DFT results

tetragonal EuNiSn$_3$ (space group I4mm) by DFT-PBEsol → magnetic moment per atom 1.38 μ_B/atom